Simulation summary

* HfZrO₄ (HZO) in Pc, No. 7, defect pair of a Sr-on-Hf substitution and a W-on-Hf substitution, polar orthorhombic phase, Hf and Zr in alternate (001) planes, charge +1, spin 1/2, about C1 symmetry, nucleus: Zr with 7 O at 2.02 to 2.33 Å, 2.1 Å from the atom with the most spin: DD-PBE0 on HSE06 geometries (remark: this charge is never the stable one) quadrupole interaction constant eQV_zz/h for zirconium-91 -18.5 MHz, Voronoi spin population of the atom -0.012 electrons
* wurtzite AlN in P63mc, O on N's site next to Zr on Al's site, charge +1, spin 1/2, about Cs symmetry, nucleus: Zr with 4 N at 2.04 to 2.69 Å and 1 O at 2.20 Å, part of the defect and with the most spin: DD-PBE0 on HSE06 geometries (remark: not checked against measurements) quadrupole interaction constant eQV_zz/h for zirconium-91 17.2 MHz
* monoclinic zirconia, Co-on-Zr substitution, charge 0, spin 5/2, about C1 symmetry, nucleus: Zr with 7 O at 2.05 to 2.26 Å, 3.8 Å from the atom with the most spin: r2SCAN on HSE06 geometries (remark: not checked against measurements) quadrupole interaction constant eQV_zz/h for zirconium-91 -29.0 MHz
* alpha-quartz SiO2 in P3221, F on O's site next to Zr on Si's site, charge 0, spin 1/2, about C1 symmetry, nucleus: Zr with 3 O at 1.92 to 1.95 Å and 1 F at 2.24 Å, part of the defect and with the most spin: DD-PBE0 on HSE06 geometries (remark: not checked against measurements; this charge is never the stable one; the sign means little, as η is near 1) quadrupole interaction constant eQV_zz/h for zirconium-91 -43.4 MHz
* alpha-alumina, defect pair of a N-on-O substitution and a Zr-on-Al substitution, charge +1, spin 1/2, about C1 symmetry, nucleus: Zr with 5 O at 1.97 to 2.17 Å and 1 N at 2.18 Å, part of the defect, 2.18 Å from the atom with the most spin: DD-PBE0 on HSE06 geometries quadrupole interaction constant eQV_zz/h for zirconium-91 -39.2 MHz, Voronoi spin population of the atom 0.016 electrons